| crystal | system | method | remark | segregation energy relative to a substitutional site in bulk Ir (negative = favorable segregation) [eV] |
|---|---|---|---|---|
| W-doped Σ11 (113)[1-10] symmetric tilt grain boundary in fcc Ir | substitutional at an Ir site 2.3 Å from the GB plane, one solute per 0.86 nm² | r2SCAN | this method missed its lab check | -0.05 |